{"compound": "NbSSe", "system": "Ta atom occupying a Nb lattice site in a sheet, with 25% tantalum and +1% equibiaxial strain in the sheet plane", "method": "optB88-vdW", "remark": "doubtful", "density of states within about 0.4 eV of the Fermi level [states/eV per atom]": 0.655}